Simulation summary

Calculations on a Ga atom (bonded to 4 O; to 5 O without the defect; 2.55 Å from the defect) at an O vacancy holding one H (charge +1; as H on metal; the missing O was bonded to 1 In, 2 Ga and 1 Zn; nearest metals Ga at 1.7 Å, In at 2.5 Å, Ga at 2.6 Å, Zn at 2.7 Å and Ga at 3.4 Å) in low-density non-crystalline InGaZnO₄ (mass density 5.53 g/cm³) with DFT (r2SCAN) (remark: not checked against measurements; a learned potential made the glass; without the cell's charged background, about 0.2 eV higher per unit of positive charge; with the core hole its sign may differ) yield a Ga 1s binding energy shift without final-state effects, relative to the Ga average in the defect-free film of -0.72 eV and an initial-state Ga 1s core-level binding energy shift relative to the same atom in the defect-free structure of -0.65 eV.
Calculations on the abstraction Ga(CH₃)₃(g) + H(g) → Ga(CH₂)(CH₃)₂(g) + H₂(g) with CCSD(T)//ωB97X-D3(BJ) (remark: the same calculation in ωB97M-V missed its lab check on activation energies; its basis overbinds saddles with such heavy atoms, so the barrier is probably too low) yield an enthalpy of activation at 298 K (doublet pathway, from separated reactants) of 31.0 kJ mol⁻¹.
With hybrid DFT (HSE06), we obtain for a Cu_In center in bixbyite In₂O₃ (In sublattice position coordinated by 6 O atoms, mean separation 2.18 Å, total spin magnetization 3 μB (charge state +1), 2 μB (charge state 0)) (remark: the spin is unsure; such values missed their lab check) an effective phonon energy at charge +1, +1/0 configuration coordinate of 24 meV, a structural relaxation energy of the q = 0 state from the atomic positions of the q = +1 state of 1.04 eV, a Huang–Rhys factor S for relaxation in charge state 0 from the geometry of charge state +1 of 29, an effective phonon energy at charge 0, +1/0 configuration coordinate of 32 meV and a 0 K emission peak width (FWHM) for capture of a CBM electron by the +1 charge state of 0.47 eV.
Calculations on C in place of one Si atom 1.4 Å below the Si-terminated NiSi2(111) surface (C relaxes off the site) with rev-vdW-DF2 (remark: this method missed its lab check on pure metals; metastable, as a structure with a displaced host atom lies lower) yield a formation energy of substitutional C at the Si site with respect to CH₄(g) − 2 H₂(g) and Si(s) of 4.70 eV.
With LAK on r2SCAN geometries, we obtain for an O atom (bonded to 2 In and 2 Zn; 3.36 Å from the defect) at an O vacancy holding one H (charge -1; as H on metal; the missing O was bonded to 1 In, 1 Ga and 2 Zn; nearest metals Zn at 1.9 Å, Ga at 1.9 Å, Zn at 2.4 Å, In at 3.2 Å and Ga at 3.4 Å) in non-crystalline In–Ga–Zn oxide with [In]:[Ga]:[Zn] = 3:1:2 (remark: such values missed their lab check; a learned potential made the glass; it may ionize in a larger cell; metals trap two of the electrons, and in HSE06 such forms are almost never as stable as charge +1) an electric quadrupole coupling constant C_Q of the O-17 nucleus of -1.34 MHz.
With rev-vdW-DF2//r2SCAN+rVV10, we obtain for the reaction O-[C4H12NSi]* + Hf(OtBu)4 → O-Hf(OtBu)3* + [C4H12NSi]OtBu (Hf(OtBu)4 = tetrakis(tert-butoxo)hafnium) at a full inhibitor layer of bis(dimethylamino)dimethylsilane (bound by SiMe2(NMe2)2 + H* → SiC4H12N* + C2H7N; 2.1 per nm²), less one molecule per cell, on amorphous SiO2 with 4.1 OH per nm² (1.45 nm² cell) (remark: not checked against measurements; crowded by its periodic images; from a constrained structure, not a true saddle; one patch of a glass that a learned potential made; the reference layer relaxed to a lower form; the slab has a lower form) a barrier height measured from the adsorbed state of 2.03 eV.
Calculations on the electron-attachment-induced fragmentation of vapor-phase CHI into CH⁻ and neutral I with ωB97M-V//ωB97X-D3(BJ) (remark: not checked against measurements; a ground state's spin is unsure) yield a thermochemical threshold E_th(0 K) of 1.37 eV.
Calculations on H on N's site in wurtzite AlN (P63mc) (charge -2, H relaxed off the site, like an interstitial beside a vacancy) with DFT (r2SCAN) (remark: its structure depends on the supercell's size) yield an interatomic distance between H and the closest of the aluminum atoms neighboring it or its unrelaxed position of 1.73 angstrom, a longitudinal spring constant between hydrogen and its nearest aluminum atom among the neighbors of its relaxed and initial positions of 4.0 eV/Å², a d(H–Al) for the 2nd closest Al neighboring H or its starting site of 1.80 angstrom, a k_stretch(H–Al) for the 2nd nearest Al neighbouring H or its starting site of 2.1 eV/Å², a hydrogen–aluminum separation (3rd closest Al atom neighbouring H or its initial position) of 1.92 angstrom and a k_stretch(H–Al) for the 3rd closest Al to H among those adjacent to it or to its initial site of 0.5 eV/Å².
Calculations on Sr-substituted polar orthorhombic Hf₀.₅Zr₀.₅O₂ with Sr on 6.25% of cation sites and 3.12% of the O sites vacant to compensate it (one Hf₁₅Zr₁₅Sr₂O₆₂ quasi-random supercell as a single-domain (111) film, equibiaxial strain of +2%, Voigt axes set with 1 on the long axis and 3 on the polarization vector counted from the fluorite structure) with r2SCAN+rVV10 yield a frozen-ion piezoelectric stress coefficient e33 of 0.52 C/m2, an internal-strain contribution to the piezoelectric constant e33 of -2.03 C/m2 and an elastic stiffness coefficient C33, clamped-ion contribution of 400 GPa.
With scalar-relativistic r2SCAN, we obtain for the Sr + Ag system (two neutral atoms in free space) (energy: CM frame, scattering: classical, potential: repulsive part, state: lowest found) (remark: not checked against measurements) a transport cross-section σ_tr at E = 100 eV of 4.82 Å², a transport cross-section σ_tr at E = 300 eV of 3.09 Å², a transport cross-section σ_tr at E = 1000 eV of 1.77 Å² and a transport cross-section σ_tr at E = 3000 eV of 0.927 Å².
With ωB97X-D3(BJ), we obtain for the transition state of the gas-phase reaction HfCpCl3 + cyclo[OSiH2OSiH2OSiH2OSiH2] → Hf(OSiH2OSiH2OSiH2OSiH2Cl)CpCl2 (singlet path; second reactant: a molecular model of a siloxane ring of four Si; surface modeled: silica) an imaginary frequency magnitude of 23 1/cm and a net Hirshfeld charge on the first reactant moiety of 0.18 e.
Calculations on the reaction B-O + HCl → B-Cl + H-O of one molecule with one B-O bond in BPSG with an atomic ratio B:P:Si = 3:2:14 (modeled as Si₂₈B₆P₄O₇₅) (single site picked for low TS energy, d(B–O) = 1.37 Å, attacked B coordination 3 O, leaving O coordination 1 B + 1 Si, ∠B–O–Si = 127°) with PBE0-D3(BJ) on r2SCAN+rVV10 geometries (remark: the glass is a bond-switching model; the attacked bond doesn't fully break) yield a computed Γ-point band gap of the cell at the transition state of 7.28 eV and a computed HOMO–LUMO gap of the product cell at Γ of 7.30 eV.
With scalar-relativistic LDA, we obtain for the Cu + Cd system (two neutral atoms in free space) (lowest-energy electronic solution found, head-on encounter, energy as E_CM) (remark: not checked against measurements) a r_min at 1 eV of 1.900 angstrom, a r_min at 3 eV of 1.778 angstrom, a r_min at 10 eV of 1.576 angstrom, a r_min at 30 eV of 1.353 angstrom, a r_min at 100 eV of 1.094 angstrom and a r_min at 300 eV of 0.851 angstrom.
Calculations on a Ga atom (bonded to 4 O; 3.78 Å from the defect) (the higher in shift of 2 such) at an O vacancy (charge 0; the missing O was bonded to 2 In and 1 Ga; nearest metals Ga at 1.4 Å, In at 1.8 Å, In at 2.3 Å, Zn at 2.7 Å and Zn at 3.4 Å) in non-crystalline In–Ga–Zn oxide with [In]:[Ga]:[Zn] = 4:2:3 with DFT (r2SCAN) (remark: not checked against measurements; a learned potential made the glass; with the core hole its sign may differ) yield a Ga 1s binding energy shift without final-state effects, relative to the Ga average in the defect-free film of 0.21 eV and an initial-state Ga 1s core-level binding energy shift relative to the same atom in the defect-free structure of -0.01 eV.
With PBE0-D3(BJ), we obtain for the gas-phase reaction SeH(NMe2) → Se + HNMe2 (remark: not checked against measurements) a reaction enthalpy at 298 K of 131.5 kJ mol⁻¹ and a molar reaction entropy Δ_rS_m at 298 K and 1 bar of 129 J/(mol K).
Calculations on aqueous Ga-O scission with NH₃ as the etching species (Ga(OH)₂(H₂O)-OGa(OH)₂(H₂O) cluster for Ga₂O₃) (3 extra explicit H2O, [etchant] = 1 M, incoming ligand coordinates to the metal first) with LC-ωPBE-D3(BJ)/SMD//B3LYP-D4 (remark: this method missed its lab check; includes the metal's uptake of water; the metal may hold too few waters; forms with a further bridge, which can be much lower, were left out) yield a G_rel of the reactant complex (RC) at 25 °C, with the infinitely separated reactants set to zero of -19.9 kJ mol⁻¹, a ΔG of TS1 for Ga-N bond formation at 25 °C with respect to the separate reactants of 20.6 kJ mol⁻¹, a Gibbs free energy of the intermediate (bond intact, new non-water ligand on the metal) relative to the separated reactants at 25 °C of -13.5 kJ mol⁻¹, a Gibbs free energy of TS2 (Ga–O bond cleavage) relative to the separated reactants at 25 °C of 15.1 kJ mol⁻¹ and a relative Gibbs energy of the post-reaction complex (25 °C, separated reactants as zero) of -3.8 kJ mol⁻¹.
With r2SCAN+rVV10//rev-vdW-DF2, we obtain for the surface reaction Zn(C₂H₅)Cl_ads → Zn(C₂H₅)_ads + Cl_ads on single-crystal Ru(0001) (remark: the same calculation in rev-vdW-DF2 missed its lab check; no saddle, as the path falls straight to the products; a reactant or product has no intact minimum) a maximum energy along the proposed reaction path, relative to the gas-phase reactant of -1.76 eV.
With r2SCAN+rVV10, we obtain for hydroxylated rutile SnO₂(110) with 4.7 terminal OH and 4.7 bridging OH per nm², with SF₆ adsorbed (adsorbed as the whole molecule, 0.78 per square nanometre) a net Bader charge of the adsorbate of -0.02 e and a vacuum level shift ΔE_vac due to adsorption of 0.00 eV.
Calculations on a P_O center in monoclinic HfO₂ (charge +2, spin 1/2, on the O site with 3 Hf at a mean 2.08 Å, about C1 symmetry, nucleus: O with 3 Hf at 2.07 to 2.17 Å and 1 P at 2.36 Å, 2.36 Å from the atom with the most spin) with hybrid DFT (HSE06) (remark: this charge is never the stable one) yield a ¹⁷O hyperfine coupling (A_xx + A_yy + A_zz)/3 of -20.5 MHz, an anisotropic part b of the ¹⁷O hyperfine interaction (A∥ = a_iso + 2b) of -8.85 MHz, a ¹⁷O quadrupole coupling constant of 1.72 MHz, a η_EFG of 0.58, a net spin within the atom's Voronoi cell of 0.055 electrons and a PAW-sphere s spin population of the atom of 0.003 electrons.
Calculations on an N atom (bonded to 2 C and Zr, and to Ru of the surface; one of 2 alike) of intact adsorbed ZrCp(NMe2)3 on bare (110) face of RuAl (adsorbed at an areal density of 1.00/nm²) with PBEsol ΔSCF on r2SCAN+rVV10 geometries (remark: not checked against measurements) yield a N 1s binding energy shift relative to N bonded to 2 C and Zr in gas-phase CpZr(NMe2)3, with the work function of the adsorbate-free surface added of 0.58 eV.
With LAK + Landauer transport, we obtain for the (201) twin grain boundary in MnP-structured NiSi (remark: the same calculation in r2SCAN missed its lab check on pure metals' clean boundaries) an areal resistance of 1.25 fΩ m², an average electron reflection coefficient of 44.4 % and a conductance per area from the Landauer formula of 0.3564 ×10¹⁵ S/m².
Calculations on the reaction SiI2CH2CHCH2* → CH2CHCH2* + SiI2* on Si-terminated CoSi2(111) with r2SCAN+rVV10//rev-vdW-DF2 (remark: not checked against measurements) yield a ΔE_rxn (species adsorbed separately) of 0.12 eV.
Calculations on Y-substituted polar orthorhombic ZrO₂ with Y on 6.25% of cation sites and 1.56% of the O sites vacant to compensate it ((001) layer under equibiaxial strain of 0%, one Zr₃₀Y₂O₆₃ special quasi-random cell, domain-wall-free switching through Pbcm with oxygen displaced across the cation layers) with DFT (r2SCAN) (remark: not checked against measurements) yield a ferroelectric switching barrier of 147.5 meV per formula unit, an energy difference between the reversed and initial states at fixed dopant positions of 2.6 meV per formula unit and a ½ΔP on switching, c-axis component of 67.9 μC/cm2.
With HSE06 on r2SCAN geometries, we obtain for an O atom (bonded to 4 In; 3.44 Å from the defect) at interstitial H (charge -1; as a hydroxyl; nearest metals In at 2.5 Å, In at 2.6 Å, In at 2.7 Å, Zn at 2.8 Å and In at 2.8 Å) in non-crystalline In–Ga–Zn oxide with [In]:[Ga]:[Zn] = 3:1:1 (remark: such values missed their lab check; a learned potential made the glass; metals trap two of the electrons, and in HSE06 such forms are almost never as stable as charge +1; includes a lasting rearrangement of the glass) an electric quadrupole coupling constant C_Q of the O-17 nucleus of 3.40 MHz.
Calculations on the reaction O-H* + Ru(tmm)(CO)3 → O-Ru(CO)3(tmm·H)* (Ru(tmm)(CO)3 = tricarbonyl(trimethylenemethane)ruthenium) at a full inhibitor layer of bis(dimethylamino)dimethylsilane (bound by SiMe2(NMe2)2 + H* → SiC4H12N* + C2H7N; 2.0 per nm²) on beta-Si₃N₄ (0001) with 6.0 OH and 6.0 NH groups per nm² (cell footprint 1.50 nm², gas pressure set to 10 Pa) with transition-state theory on ωB97M-V//r2SCAN+rVV10 (remark: not checked against measurements; a structure isn't fully relaxed; from a constrained structure, not a true saddle; the slab has a lower form; with estimated vibrations) yield a log k (base 10, k in s⁻¹) for the surface reaction from the adsorbed state at 250 °C of -25.0.
With DFT (r2SCAN), we obtain for the 36 In atoms in non-crystalline In–Ga–Zn oxide with [In]:[Ga]:[Zn] = 2:1:1 (defect-free, melt-quenched sample 7) (remark: not checked against measurements; a learned potential made the glass) a mean initial-state 1s binding energy of the 3 In atoms bound to 4 O minus that of all In atoms of 0.24 eV, a mean initial-state 1s binding energy of the 17 In atoms bound to 5 O minus that of all In atoms of 0.06 eV and a mean initial-state 1s binding energy of the 16 In atoms bound to 6 O minus that of all In atoms of -0.11 eV.
Calculations on the gas-phase dissociation ScCl3(NHMe2)⁺ (in loosely held pieces) → ScCl2(NHMe2) + Cl⁺ with ωB97M-V//ωB97X-D3(BJ) (remark: not checked against measurements) yield a dissociation energy at 0 K of 8.80 eV.
With RPBE, we obtain for the asymmetric 61.9° grain boundary (1 -5 5)/(-7 -1 1) (Σ17) in CsCl-type ScAl (remark: not checked against measurements; a lower structure may exist; may depend on the cell's size) a γ_GB of 0.52 J/m^2.
With DFT (r2SCAN), we obtain for the C_Si–O_C center in 4H-SiC (P6₃mc) (4H polytype, charge +2, on the Si site with 4 C at 1.88 to 1.89 Å and the C site with 4 Si at 1.88 to 1.90 Å, atom: O with 3 Si at 1.84 Å, part of the defect) a QTAIM atomic charge of O in the ground state of -1.66 e.
Calculations on Hf4CuSi4 (C2/m) (r2SCAN structure, axes b < c < a) with DFT (PBEsol) yield a ⟨v_F⟩ of 4.51 ×10⁵ m/s.
Calculations on an In atom (bonded to 3 O at 2.11 to 2.31 Å and 1 Al at 2.87 Å; 2.0 Å from the defect's centre; 0.9 Å into the amorphous InGaZnO4 from the interface) at an O vacancy (charge 0; 0.4 Å into the amorphous Al2O3 from the interface) in a stack of bilayer of a-Al₂O₃ on top of a-InGaZnO₄ with PBEsol ΔSCF on HSE06 geometries (remark: atoms' shifts narrowly missed their lab check; one small model of the interface; includes a wider rearrangement of the stack) yield a ΔE_B(In 3d) referenced to the average line position inside the a-InGaZnO₄ layer without the defect of -0.14 eV, an initial-state In 3d CLS vs. the mean line of the defect-free a-InGaZnO₄ interior of 0.21 eV and an In 3d CLS, screening part (ref. mean line inside defect-free a-InGaZnO₄) of -0.35 eV.
With hybrid DFT (HSE06), we obtain for O vacancy with added Se near the amorphous SiO₂/amorphous InGaZnO₄ interface (model 2) (distance from interface 1 into the amorphous InGaZnO₄: 1.2 Å) (remark: one site in one model; its depth differs with its charge) a total spin moment in charge state +2 of 0.00 μ_B, a shortest bond distance from the Se atom, to a neighbouring O, charge state +2 of 1.809 angstrom and an IAO charge of the Se atom, charge state +2 of 0.04 e.